DFT results

Compound, Symmetry, System, Theory, Remark, Result
magnesium monoxide (MgO), Fm-3m, "boron-for-magnesium substitution (B_Mg), charge -1, atom: O with 5 Mg at 1.96 to 2.05 Å, 3.0 Å from the defect", r²SCAN, -, QTAIM atomic charge of O in the ground state -1.64 e; change in O Bader charge relative to the perfect crystal 0.03 e
pristine (001) facet of C54-type TiSi2, -, "O atom (bonded to H and C, and to Ti of the surface) of intact adsorbed acetic acid, 0.64 nm⁻² coverage", r2SCAN on r2SCAN+rVV10 geometries, "the thin slab distorts; the surface is metastable, as it has a lower form", "Q_Bader of O (ground state) -1.20 e; Bader charge on O in the core-hole state, including the charge of the hole -0.78 e; core-hole-induced increase in the adsorbate's Bader electron count (overestimates CT) 0.46"
amorphous SiO2 with 4.1 OH per nm², -, "O atom (in CH2O; bonded to C, and to Si of the surface) of reacted HCHO (inserted into a surface Si-O bond), coverage 0.69 per nm²", r2SCAN on r2SCAN+rVV10 geometries, "one small patch, and a learned potential made the glass; the surface is metastable, as it has a lower form; other products may be lower", "Q_Bader of O (ground state) -1.40 e; Bader charge on O in the core-hole state, including the charge of the hole -0.79 e; core-hole-induced increase in the adsorbate's Bader electron count (overestimates CT) 0.28"
"hydroxylated monoclinic HfO2(-111) surface (2.3 terminal OH/nm², 2.3 bridging OH/nm²)", -, "O atom (in C9H24HfN3O3; bonded to 2 O, and to Hf of the surface) of the adsorbed product of the step O-Hf(NEtMe)3* + O3 → O-Hf(NEtMe)2(NMeCHMe-OOOH)* (earlier: Hf(NEtMe)4 binds at O-H and loses NEtMe as HNEtMe), 0.76 nm⁻² coverage", r2SCAN on r2SCAN+rVV10 geometries, the product may have lower forms, Q_Bader of O (ground state) -0.16 e
β-Si3N4(0001) with 6.0 NH2 and 6.0 NH per nm², -, "O atom (in C9H21O3Ti; bonded to C and Ti; one of 3 alike) of the adsorbed product of the step N-H* + Ti(OiPr)4 → N-Ti(OiPr)3* + iPrOH, coverage 0.67 per nm²", r2SCAN on r2SCAN+rVV10 geometries, the product may have lower forms, "Q_Bader of O (ground state) -1.16 e; Bader charge on O in the core-hole state, including the charge of the hole -0.70 e; core-hole-induced increase in the adsorbate's Bader electron count (overestimates CT) 0.19; range of initial-state O 1s core-level shifts among like atoms (max − min) 0.13 eV"
adsorbate-free Rh(111), -, "O atom (bonded to Ru) of intact adsorbed RuO4, 1.01 nm⁻² coverage", r2SCAN on r2SCAN+rVV10 geometries, "partly dissociated, with a bond stretched by over 18%; at best metastable, as a reacted form is lower", "Q_Bader of O (ground state) -0.57 e; Bader charge on O in the core-hole state, including the charge of the hole -0.49 e; core-hole-induced increase in the adsorbate's Bader electron count (overestimates CT) 0.97"
"Si(100)-(2×1) with every dimer capped by one OH and one H, the OH groups aligned on one side of the row", -, "O atom (in a molecule with no bond to the surface; bonded to H and C; accepting an H bond from O, donating an H bond to O) of intact adsorbed iPrOH, 0.85 nm⁻² coverage", r2SCAN on r2SCAN+rVV10 geometries, -, "Q_Bader of O (ground state) -1.23 e; Bader charge on O in the core-hole state, including the charge of the hole -0.73 e; core-hole-induced increase in the adsorbate's Bader electron count (overestimates CT) 0.12"
monoclinic gallium sesquioxide, -, "nitrogen-for-oxygen substitution (N_O), -1 charge state, on the oxygen site with 4 gallium neighbors between 1.87 and 2.07 Å", r²SCAN, -, q_Bader(O) averaged over 2 atoms 3.0 Å from the defect center -1.30 e; q_Bader(O) averaged over 2 atoms 3.1 Å from the defect center -1.31 e
adsorbate-free W(110), -, "O atom (bonded to C, and to 2 W of the surface) of intact adsorbed MeCHO, 0.88 nm⁻² coverage", r2SCAN on r2SCAN+rVV10 geometries, -, "Q_Bader of O (ground state) -1.13 e; Bader charge on O in the core-hole state, including the charge of the hole -0.74 e; core-hole-induced increase in the adsorbate's Bader electron count (overestimates CT) 0.62"
"dimer-reconstructed Si0.5Ge0.5(100) bearing OH on Si and H on Ge in all dimers, in an alternating left-right pattern along the row", -, "O atom (in C2H4O2; bonded to C, and to Si of the surface) of reacted acetic acid (inserted into a surface Ge-Si bond), 0.82 nm⁻² coverage", r2SCAN on r2SCAN+rVV10 geometries, one random arrangement of the alloy; other products may be lower, "Q_Bader of O (ground state) -1.42 e; Bader charge on O in the core-hole state, including the charge of the hole -0.83 e; core-hole-induced increase in the adsorbate's Bader electron count (overestimates CT) 0.35"
amorphous Al2O3 with 7.2 OH groups/nm², -, "surface O atom (bonded to H and 2 Al; donating an H bond to O; 2.5 Å below the adsorbate-free surface's top heavy atom) beside intact adsorbed Si2Cl6, 0.90 nm⁻² coverage", r2SCAN on r2SCAN+rVV10 geometries, "one small patch, and a learned potential made the glass; the surface is metastable, as it has a lower form; a bond of the surface opens", "Q_Bader of O (ground state) -1.57 e; Bader charge on O in the core-hole state, including the charge of the hole -0.92 e"
amorphous Al2O3 between TiN(001) electrodes with 5.2 more O per nm², -, added O atom (bonded to 5 Ti at 2.06 to 2.25 Å; in the electrode's outer plane) at O on N's site (in the electrode's outer plane) in a stack, r²SCAN, "one small model of the interface; the stack has a lower, rebuilt form", topological (Bader) charge of O in the ground state -1.38 e
bare amorphous InGaZnO4, -, "O atom (bonded to C; one of 5 alike) of intact adsorbed dicobalt hexacarbonyl tert-butylacetylene, coverage 0.86 per nm²", r2SCAN on r2SCAN+rVV10 geometries, "one small patch, and a learned potential made the glass; less sure, as electrons probably drifted into a level that the hole pulls down", "Bader charge on O in the core-hole state, including the charge of the hole -0.68 e; core-hole-induced increase in the adsorbate's Bader electron count (overestimates CT) 0.09"
hydroxylated wurtzite ZnO(0001) (5.6 bridging OH/nm²), -, "surface O atom (bonded to H and Zn, and to Zn of the adsorbate; accepting an H bond from O; 0.6 Å above the adsorbate-free surface's top heavy atom) beside the adsorbed product of the step O-ZnEt* + O3 → O-Zn(CH2CH2-OOOH)* (earlier: ZnEt2 binds at O-H and loses Et as C2H6), 0.92 nm⁻² coverage", r2SCAN on r2SCAN+rVV10 geometries, the slab has an unscreened polarization field; the product may have lower forms, "Q_Bader of O (ground state) -1.27 e; Bader charge on O in the core-hole state, including the charge of the hole -0.81 e"
"hydroxylated hexagonal La2O3(0001), with 10.0 OH per nm²", -, "surface O atom (bonded to 3 La, and to Si of the adsorbate; 0.1 Å below the adsorbate-free surface's top heavy atom) beside the adsorbed product of the step O-H* + SiMe3(NMe2) → O-SiMe3* + HNMe2, coverage 0.83 per nm²", r2SCAN on r2SCAN+rVV10 geometries, "one of several forms of this termination; the surface is metastable, as it has a lower form; the product may have lower forms; a little less sure, as it converged slowly", "Bader charge on O in the core-hole state, including the charge of the hole -0.91 e"
"Ir(111)-(2×2)-O (θ = 1/4, fcc sites)", -, "O atom (bonded to 2 H, and to Ir of the surface) of intact adsorbed H2O, 0.98 nm⁻² coverage", r2SCAN on r2SCAN+rVV10 geometries, -, "Q_Bader of O (ground state) -1.23 e; Bader charge on O in the core-hole state, including the charge of the hole -0.91 e; core-hole-induced increase in the adsorbate's Bader electron count (overestimates CT) 0.35"